First-principles data

Calculations on OsAl (No. 221) with DFT (PBEsol) (remark: not checked against measurements) yield a Sharvin conductance per unit area through the (001) plane of 1.27 ×10¹⁵ S/m², a Sharvin conductance per unit area through the (110) plane of 1.38 ×10¹⁵ S/m², a Sharvin conductance per unit area through the (111) plane of 1.40 ×10¹⁵ S/m² and a direction-averaged specific Sharvin conductance of 1.36 ×10¹⁵ S/m².

With DFT (PBEsol), we obtain for pyrite-type PtBi₂ (relaxed using the r2SCAN functional) (remark: without dispersion, so weakly bound layers or chains may lie too far apart) a Sharvin conductance per unit area through the (001) plane of 0.285 ×10¹⁵ S/m², a Sharvin conductance per unit area through the (110) plane of 0.278 ×10¹⁵ S/m² and a Sharvin conductance per unit area through the (111) plane of 0.275 ×10¹⁵ S/m².

With DFT (PBEsol), we obtain for ScGe (No. 63) (remark: not checked against measurements) a Sharvin conductance per unit area through the (111) plane of 0.577 ×10¹⁵ S/m² and a direction-averaged specific Sharvin conductance of 0.485 ×10¹⁵ S/m².

With r2SCAN+SOC, we obtain for Nb₅B₆ (No. 65) (r2SCAN-optimized geometry with lattice parameters a < c < b) a Sharvin conductance per unit area through the (111) plane of 0.581 ×10¹⁵ S/m².